Simulation summary

vapor-phase conversion of SiH3N(CH3)2 and BCl3 into SiH2ClN(CH3)2 and BHCl2 by exchange of ligands / ωB97X-D3(BJ) / interatomic distance R(Si-Cl) of the newly created bond in the first product 2.07 Å / Mayer bond index for the Si-Cl bond formed in the first product 1.11 / net atomic charge of Si in the first product by Hirshfeld partitioning 0.36 e / d(B–H) of the new bond in the second product 1.19 Å / Mayer bond index for the B-H bond formed in the second product 0.98 / q_Hirshfeld(B) in product 2 0.16 e
gaseous SiCl2(PMe3)⁺, doublet, cation of: dichloro(trimethylphosphine)silicon / ωB97X-D3(BJ) / center–ligand internuclear distance R(Si–Cl) 2.020 Å / internuclear separation R(Si–P) 2.271 Å / θ_Cl-Si-Cl 113 deg / angle between the Si–Cl and Si–P bonds 104 deg
first transition state in the aqueous cleavage of the Si-Cl bond of SiCl2(OH)-Cl by F⁻, 3 further explicit waters, etchant at 1 mol/L, associative path; at this point: Si-F forms / B3LYP-D4/C-PCM / Si–Cl distance to the leaving group 2.099 Å / absolute value of the imaginary frequency 190 cm⁻¹ / bond-forming Si–F distance 2.415 Å / angle between the forming bond and the leaving-group bond 173 deg
reactant complex (RC) for WCl5 + Si(CH3)(OSiH3)3 → W(CH3)Cl4 + SiCl(OSiH3)3 in the gas phase, doublet; second reactant: a molecular model of a methyl; surface modeled: a low-k organosilicate / ωB97X-D3(BJ) / d(Si–Cl) for the bond formed by the reaction 3.41 Å / Mayer bond index of the Si-Cl bond that the reaction creates 0.04
gaseous SiCl2Br2⁺, doublet, cation of: dibromodichlorosilane / ωB97X-D3(BJ) / center–ligand internuclear distance R(Si–Cl) 1.967 Å / center–ligand internuclear distance R(Si–Br) 2.235 Å / θ_Br-Si-Br 81 deg / smallest Br–Si–Cl valence angle 113 deg / largest Br–Si–Cl bond angle 114 deg / θ_Cl-Si-Cl 117 deg
transition state (TS) of SiCl3(CH2CH2CH3)(g) + SiF(OSiH3)3(g) → SiFCl2(CH2CH2CH3)(g) + SiCl(OSiH3)3(g), singlet path; second reactant: a molecular model of a fluoride; surface modeled: silica / ωB97X-D3(BJ) / r(Si–Cl) for the bond being formed 2.50 Å / Mayer bond order of the incipient Si···Cl bond 0.49
post-reaction complex of the ligand exchange SiCl4 + Al(CH3)3 → SiCl3CH3 + Al(CH3)2Cl in the gas phase, spin singlet / ωB97X-D3(BJ) / scissile Si–Cl bond distance 3.76 Å / Mayer bond order of the Si–Cl bond broken in the reaction 0.02 / scissile Al–C bond distance 3.95 Å / Mayer bond order of the Al–C bond broken in the reaction 0.00 / d(Si–C) for the bond formed by the reaction 1.83 Å / Mayer bond index of the Si-C bond that the reaction creates 1.20
the reactant complex of the gas-phase ligand exchange CuCl + SiH3N(CH3)2 → Cu(N(CH3)2) + SiH3Cl, singlet / ωB97X-D3(BJ) / d(Si–Cl) for the bond formed by the reaction 4.66 Å / Mayer bond index of the Si-Cl bond that the reaction creates 0.00